With r²SCAN, we obtain for MnFeSi2N4 in P21 a mean atomic volume of 10.5 Å3/atom.